Computed values

Task: estimate the r2SCAN+rVV10 result for a SrTl(110)/Rh$_2$O$_3$(001) stack (remark: this method failed a lab check: work of separation).
Answer: ideal work of separation 2.92 J m-2

Task: estimate the r2SCAN with HSE06 band edges result for TaCo2Ga on 4H-SiC(0001) (remark: this method failed its lab check).
Answer: n-type Schottky barrier 1.05 eV and p-type Schottky barrier 2.09 eV

Task: estimate the a dielectric-dependent hybrid + spin-orbit coupling result for the interface of La$_{0.5}$Bi$_{0.5}$Ga$_{0.25}$Sc$_{0.75}$O$_3$ with Sr$_{0.5}$Pb$_{0.5}$HfO$_3$, pseudomorphic on La$_{0.5}$Bi$_{0.5}$Ga$_{0.25}$Sc$_{0.75}$O$_3$(001) (remark: this method failed a lab check: barrier for electrons).
Answer: conduction band lineup (Sr$_{0.5}$Pb$_{0.5}$HfO$_3$ measured from La$_{0.5}$Bi$_{0.5}$Ga$_{0.25}$Sc$_{0.75}$O$_3$) 0.020 eV

Q: What does dielectric-dependent PBE0 give for a Si channel with an amorphous Zr$_{0.6}$Ta$_{0.4}$O$_{2.2}$ dielectric (remark: a learned potential made the glass; this method failed its lab check)?
A: The computed E$_g$,ins is 5.487 eV.